Calculated properties

[harmonic transition-state theory on rev-vdW-DF2] AlF2I(a) → AlFI(a) + F(a) on the Al-terminated (100) face of NiAl (remark: this method missed its lab check on barriers): log10 of the rate constant of the forward reaction in s⁻¹ at 200 °C = 7.8, log10 of the rate constant of the forward reaction in s⁻¹ at 300 °C = 8.8, log10 of the rate constant of the forward reaction in s⁻¹ at 400 °C = 9.4, log10 kb (s⁻¹ per site, unit coverages) at 300 °C = 9.3, log10 of the reaction probability per gas-surface collision at 300 °C = 0.0